HSE06 ΔSCF on r2SCAN geometries predicts that a B interstitial in zinc-blende Si<sub>0.5</sub>Ge<sub>0.5</sub> (F-43m, #216) (an ordered alloy, charge -1, atom: Ge with 1 B at 2.06 Å and 2 Si at 2.28 to 2.56 Å, part of the defect) (remark: such values missed their lab check; one k-point can split like atoms by about 0.3 eV) has a core-level Ge 2p binding-energy shift (relative to the perfect crystal) of -0.60 eV.